Calculated properties

Sr<sub>2</sub>Mg<sub>2</sub>ZnCu<sub>3</sub>Si<sub>4</sub> (Cm) was studied in GGA-PBEsol, where its volume equals 18.2 Å³/atom.